Calculated properties

Formula	Space group	System	Method	Remark	Result
H elimination from adsorbed cyclo[CH2CH2CH2CH2CHCH] to adsorbed cyclo[CH2CH2CH2CHCHCH] plus adsorbed H on the Al-terminated RuAl(100) surface	-	-	RPBE//rev-vdW-DF2	-	activation energy from the adsorbed reactant 0.85 eV; E_TS − E(gas-phase reactant) 0.90 eV
N2 on bare alpha-Al2O3(0001)	-	coverage 0.73 per nm², intact	r2SCAN+rVV10	-	sum of the net atomic Bader charges over the adsorbate -0.02 e; adsorption-induced change in vacuum level, ΔE_vac -0.34 eV
Zr2Sb	I4/mmm	r2SCAN structure	PBEsol	-	mean Fermi velocity v_F 4.10 ×10⁵ m/s
amorphous SiO2 surface with an OH density of 4.1 nm⁻²	-	reaction O-[C3H9Si]* + AlCl3 → O-AlCl2* + [C3H9Si]Cl at a full inhibitor layer of (dimethylamino)trimethylsilane (bound by SiMe3(NMe2) + H* → SiC3H9* + C2H7N; 2.8 per nm²), 1.45 nm² cell, gas at 10 Pa	transition-state theory on rev-vdW-DF2//r2SCAN+rVV10	not checked against measurements; one patch of a glass that a learned potential made; the slab has a lower form; with estimated vibrations	log10 of the net turnover frequency in s⁻¹ at 150 °C, neglecting competing reactions -6.8; log10 of the net turnover frequency in s⁻¹ at 250 °C, neglecting competing reactions -5.6; log10 of the net turnover frequency in s⁻¹ at 350 °C, neglecting competing reactions -4.9